DFT results

r²SCAN predicts that Zr3Ti4Al13 in P4/mmm has a bulk modulus B of 112 GPa. HSE06 predicts that Sc7HfV7O28(CO4) in Fmm2, orthorhombic has a calculated Eg of 3.77 eV. r²SCAN gives HfSnN2 in R3m a magnetic moment of 0.00 μ_B/atom. r²SCAN predicts that Zr2TiMoSi2 in P-4m2 has a cell volume per atom of 17.2 Å3/atom.